DFT results

## CF$_{3}$* → CF$_{2}$* + F* on Pt(111)
harmonic transition-state theory on rev-vdW-DF2 results
remark: this method missed its lab check on barriers
decadic logarithm of the forward rate coefficient in s⁻¹ at 200 °C: 4.3
decadic logarithm of the forward rate coefficient in s⁻¹ at 300 °C: 5.8
decadic logarithm of the forward rate coefficient in s⁻¹ at 400 °C: 6.8
log10 of the reverse rate coefficient in s⁻¹ per surface site at 300 °C, for unit coverages of the reacting species: 11.2

## H-passivated Ge(111) surface with one H bonded to each top-layer Ge, band of the Ge-H stretch of GeH bonded to three Ge (the higher in wavenumber of 2 such; 2 modes per cell) at the reacting site after the step Ge-H* + SiMe3(NMe2) → Ge-SiMe3* + HNMe2, 1.2 nm² cell
r2SCAN+rVV10 results
remark: the product may have lower forms
intensity-weighted ⟨ν̃_harm⟩: 2070 cm-1
0→1 transition wavenumber (Morse oscillator estimate): 1990 cm-1
harmonic wavenumber ν̃ of the deuterated analogue (D instead of H): 1473 cm-1

## alpha-Al$_{2}$O$_{3}$ [R-3c, #167], Ag$_{\mathrm{i}}$ defect, charge +2, spin 1/2, about Ci symmetry
DD-PBE0 on HSE06 geometries results
total spin population on the Ag atoms: 0.48 electrons
total spin population on the Al atoms: -0.02 electrons
total spin population on the O atoms: 0.53 electrons

## third transition state of the wet etch of Si by aqueous OH⁻, for cleavage of the Si-Si bond of the cluster SiF$_{3}$-SiH$_{2}$OH, 3 further explicit waters, etchant at 1 mol/L, associative path; at this point: 3 H transfers
ωB97M-V/SMD//B3LYP-D4 results
q$_{IAO}$(central Si): 2.01 e
IAO charge q(Si) of the leaving atom: 0.23 e

## unmodified aluminum (111), ordered monolayer of the thiol C8H18S (R-SH → RS* + ½ H2, R = octyl), 4.84 molecules per nm², 1 per cell
optB88-vdW on rev-vdW-DF2 geometries results
remark: not checked against measurements; noisy by about 0.05 eV
work function Φ of the uncoated substrate: 4.26 eV

## bixbyite In$_{2}$O$_{3}$ [Ia-3, #206], Sn$_{\mathrm{In}}$–N$_{\mathrm{O}}$ pair, charge +1, spin 1/2, on the In site with 6 O at a mean 2.18 Å, about C1 symmetry, nucleus: O with 4 In at 2.16 to 2.23 Å, 2.81 Å from the atom with the most spin
DFT-HSE06 results
atomic p spin population ρ$_{p}$ (PAW sphere): 0.040 electrons

## α-Ga$_{2}$O$_{3}$, La$_{\mathrm{Ga}}$ defect, neutral, La relaxed off the site, averaged over directions
HSE06 (partly with r2SCAN force constants) + T-matrix and Boltzmann transport results
remark: the same calculation in r2SCAN missed its lab check; the change in the bonds probably reaches beyond the atoms calculated
concentration of defects at which the phonon thermal conductivity at 300 K falls by 10%: 4.4e+19 cm⁻³

## amorphous mixed oxide of indium, gallium and zinc in the atomic proportions 4:2:3, In atom (neighbours O at 2.09, 2.10, 2.11, 2.13 and 2.21 Å; nearest metal Zn at 2.97 Å; 5.12 Å from the defect) at an O vacancy holding one H (charge 0; as H on metal; the missing O was bonded to 1 In, 1 Ga and 2 Zn; nearest metals Zn at 1.8 Å, Ga at 1.9 Å, Zn at 2.1 Å, In at 2.6 Å and Zn at 3.3 Å)
HSE06 on r2SCAN geometries results
remark: a learned potential made the glass; it may ionize in a larger cell; this form is never the stable one in HSE06
integrated s spin density within the atom's PAW sphere: 0.007 electrons
p-electron spin moment of the atom within its PAW sphere: 0.002 electrons
atomic d spin population ρ$_{d}$ within the PAW radius: 0.001 electrons